DFT results

asymmetric 45.0° grain boundary (4 -4 1)/(-1 -14 10) (Σ99) in fcc Rh
functional: r²SCAN + Landauer transport
remark: this method missed its lab check
areal resistance: 0.472 fΩ m²
average reflection probability R for electrons incident from the (4 4̄ 1) grain: 51.8 %
average reflection probability R for electrons incident from the (1̄ 1̄4 10) grain: 52.6 %
ballistic Landauer conductance per unit area: 1.107 ×10¹⁵ S/m²

the gas-phase protolysis TiF4 + HCl → TiClF3 + HF
functional: PBE0-D3(BJ)//ωB97X-D3(BJ)
remark: the same calculation in ωB97M-V missed its lab check on activation energies
activation enthalpy at 298 K relative to the separated reactants on the singlet surface: 42.8 kJ/mol

indium gallium oxide (amorphous, 3 In per 1 Ga), In atom (bonded to 6 O; 3.47 Å from the defect) at interstitial H (charge -1; as H on metal; nearest metals Ga at 1.7 Å, In at 1.7 Å, Ga at 2.6 Å, In at 2.9 Å and In at 3.4 Å)
functional: HSE06 on r²SCAN geometries
remark: such values missed their lab check, which had only other elements; a learned potential made the glass; usually not the lowest form at this charge; includes a lasting rearrangement of the glass; the sign means little, as η is near 1
¹¹⁵In quadrupole coupling C_Q (eQV_zz/h): 237 MHz

cubic CoSi₂ (cobalt disilicide) (space group Fm3̄m), Siᵢ, one host Co atom pushed out of its lattice position
functional: PBEsol + dilute-defect thermodynamics
remark: not checked against measurements
low-temperature effective formation energy at exact stoichiometry: 1.26 eV

wurtzite-type Al₀.₇₅Sc₀.₂₅N substituted with magnesium on 18.8% of the cation sites and compensating nitrogen vacancies on 6.25% of the nitrogen sites, σ = 0, single SQS configuration, Al₂₇Sc₁₂Mg₉N₄₅
functional: r2SCAN
open-circuit LA velocity along c, vL^D: 7.43 km/s

Si(100) (2×1) reconstructed surface with every dimer atom capped by one H, reaction Si-H* + TiBr4 → Si-Br* + TiHBr3, 10 Pa gas pressure, 1.18 nm² cell
functional: transition-state theory on HSE06-D3(BJ)//r²SCAN+rVV10
remark: not checked against measurements
base-10 logarithm of the product desorption rate constant in s⁻¹ at 250 °C: 12.6

Mn solute atom at the Σ3 (112) symmetric tilt grain boundary about [11̄0] in fcc Ir, solute coverage of one atom per 0.72 nm²
functional: r2SCAN
remark: only its sign was checked against measurements
Rice-Wang embrittlement energy per solute atom, signed negative for embrittlers and positive for cohesion enhancers, solute at its lowest-energy site on either fracture surface: -0.52 eV
change in the Griffith work of interfacial separation due to the solute (most stable site on either fracture surface): -0.12 J m⁻²

brookite TiO2 with 1 Al for Ti and 1 Cl for O in 8 formula units, most stable configuration found, fully relaxed cell, P1 symmetry
functional: HSE06 on r²SCAN+rVV10 geometries
remark: not checked against measurements; the brookite cell's phonons weren't tested
calculated band gap: 3.84 eV

non-crystalline InGaZnO₄, O atom (neighbours Ga at 1.93 Å (which has 6 O), Zn at 1.94 Å (5 O), In at 2.07 Å (5 O)), quenched structure 5, no defects, broadening of 1 eV, energy axis shifted so the ZnO peak matches experiment
functional: LAK with a full core hole on r²SCAN geometries
remark: not checked against measurements; a learned potential made the glass
O K-edge XAS peak cross-section (1st of 3 peaks): 1.08 Mb
σ_peak (O K-edge, 2nd of 3 peaks): 0.68 Mb
photoabsorption cross-section σ at the 3rd of 3 O K-edge peaks: 0.38 Mb

gaseous SeH(NCO)⁻, doublet, anion of: hydrido(isocyanato)selenium
functional: ωB97X-D3(BJ)
ZPE: 0.502 eV
lowest harmonic vibrational frequency: 61 cm⁻¹
highest harmonic vibrational frequency: 2502 cm⁻¹

interfacial Cl in the Ir(111)/N-TiN(111) coincidence interface (N-terminated TiN), areal solute density 1/1.02 nm⁻², commensurate 16:13 surface cells, θ = 13.9°, ε(TiN) = 0.8%, 0.8%
functional: PBEsol
remark: not checked against measurements; an idealized interface, with no sites tried inside the TiN
impurity segregation energy from substitutional solution in bulk iridium, energetically most favourable site (negative if bound): -3.61 eV

Ta_1 on Ni(111)
functional: transition-state theory on r²SCAN+rVV10 with RPBE's prefactor
remark: this method missed its lab check on barriers; only a scale, as the barrier is under 3 kT
surface-diffusion hop rate per path, lowest-barrier direction, 250 °C: 1.2e+11 s⁻¹
surface-diffusion hop rate per path, lowest-barrier direction, 400 °C: 2.3e+11 s⁻¹

solid Zr(C9H19O4Si2)2(OSiMe3)2 (C9H19O4Si2 has SMILES C[Si](C)(C)OC(=O)C=C([O-])O[Si](C)(C)C), molecular solid crystallizing in C2/c, primitive cell containing 2 formula units
functional: PBE0-D4//rev-vdW-DF2
remark: the same calculation in rev-vdW-DF2 missed its lab check on differences between like compounds; the volume may be wrong, to judge by measurements
magnitude of the static lattice energy (vibrations neglected): 156.5 kJ/mol
ΔH_subl at T = 298 K: 151.8 kJ/mol
D4 dispersion correction to the static sublimation energy: 193.4 kJ/mol

Y substituting for Al at the (01-12) twin boundary in corundum Al2O3, charge 0, GB area of 0.98 nm² per solute atom
functional: PBEsol
remark: not checked against measurements
Rice-Wang embrittlement energy per solute atom, signed negative for embrittlers and positive for cohesion enhancers, solute at its lowest-energy site on either fracture surface: -1.09 eV

the gas-phase reaction Zr(NMe2)3(O2CH) → Zr(NMe2)3 + O2CH
functional: a collision-limit estimate on PBE0-D3(BJ)
remark: not checked against measurements; the functionals disagree widely
log10 k∞ (s⁻¹), upper bound, 200 °C: -38.3
log10 k∞ (s⁻¹), upper bound, 300 °C: -28.3
log10 k∞ (s⁻¹), upper bound, 400 °C: -21.2

cubic rocksalt (B1) GaN with 25% lutetium substitution on the cation sublattice, σ = 0, single SQS configuration, Ga₃₆Lu₁₂N₄₈
functional: r²SCAN+rVV10
remark: not checked against measurements
a-axis lattice constant: 4.373 Å

short-circuited metal-insulator-metal stack (metal: Pt(111), insulator: wurtzite Al₀.₆₇Sc₀.₃₃N(0001)), 8 cation planes thick, ordered alloy with zigzag chains of the rarer cation, fcc Pt strained to fit the film, abrupt single-domain model, with 1/3 N removed and 1/3 O added for each outermost cation at its top interface, polarized toward the top interface
functional: LDA on r²SCAN+rVV10 geometries
remark: not checked against measurements; includes any change in the interface's reconstruction
energy change from the stoichiometric interface (relative to N2 and O2 at 0 K, uncorrected): -3.60 eV per N replaced

bare ruthenium(0001), reaction [C6H5N]H* + Hf(NEtMe)4 → [C6H5N]Hf(NEtMe)3* + HNEtMe (Hf(NEtMe)4 = tetrakis(ethylmethylamido)hafnium) at a full inhibitor layer of aniline (bound by aniline → C6H6N* + ½ H2; 1.9 per nm²), 10 Pa gas pressure, 1.57 nm² cell
functional: transition-state theory on optB88-vdW//r²SCAN+rVV10
remark: not checked against measurements; with estimated vibrations
log10 of the site-normalized net reaction rate in s⁻¹ at 150 °C, with competing channels neglected: 2.5
log10 of the site-normalized net reaction rate in s⁻¹ at 250 °C, with competing channels neglected: 0.7
log10 of the site-normalized net reaction rate in s⁻¹ at 350 °C, with competing channels neglected: -0.5

amorphous oxide with a metal composition of In:Ga:Zn = 1:1:4, O atom (bonded to 1 In and 3 Zn; 3.59 Å from the defect) at an O vacancy (charge +2; the missing O was bonded to 1 In and 3 Zn; nearest metals Zn at 2.4 Å, Zn at 2.4 Å, Zn at 2.4 Å, In at 2.6 Å and Zn at 3.1 Å)
functional: HSE06 on r²SCAN geometries
remark: such values missed their lab check; a learned potential made the glass; includes a lasting rearrangement of the glass
¹⁷O QCC (C_Q): -2.97 MHz

MoO₂Cl₂ adsorbed on the hydroxylated anatase TiO₂ (001) surface (4.7 terminal OH nm⁻²), molecular adsorbate, areal density 0.78 nm⁻²
functional: ωB97M-V//r²SCAN+rVV10
remark: not checked against measurements; distant slab atoms move, so it may depend on the cell's size; the real surface's reconstruction is left out
E_ads (negative for stable adsorption): -1.23 eV

gas-phase ion-pair formation e⁻ + Ge(SiMe3)Cl3 → Ge(SiMe3)Cl2⁺ + Cl⁻ + e⁻
functional: B2GP-PLYP-D3(BJ)//ωB97X-D3(BJ)
remark: not checked against measurements
thermochemical reaction threshold ΔE(0 K): 7.30 eV

reaction SiBr4* → SiBr3* + Br* on Si-terminated ZrSi2(021) (axes c < a < b)
functional: harmonic transition-state theory on RPBE//rev-vdW-DF2
remark: the reactant is unbound in this method, so this means little
log10(k1/s⁻¹), forward step, T = 200 °C: 9.9
log10(k1/s⁻¹), forward step, T = 300 °C: 10.5
log10(k1/s⁻¹), forward step, T = 400 °C: 10.8

interstitial S inside the layer in free-standing monolayer 1T-PtS2
functional: HSE06
remark: the same atoms are lower as another defect; the spin is unsure; such sites, shapes and spins missed their lab check
net spin polarization N_↑ − N_↓ in the +2 charge state: 2 μ_B

polar orthorhombic (Pca21) HfO2 with Sc on 6.25% of the cation sites and compensating vacancies on 1.56% of the O sites, (111) film at -3% biaxial strain, one quasi-random Hf30Sc2O63 cell
functional: r²SCAN+rVV10
remark: not checked against measurements
a-axis lattice constant: 5.153 Å
unit-cell dimension along the b axis: 4.963 Å
lattice parameter c: 5.017 Å